Computed values

According to rev-vdW-DF2, OH adsorbed on Rh(111) precovered with 3.0 CH2CHCH2 per nm² (1.01 nm² cell) has a nearest surface Rh distance from adsorbate O of 2.12 Å and a d_O–H of the adsorbed species of 0.98 Å.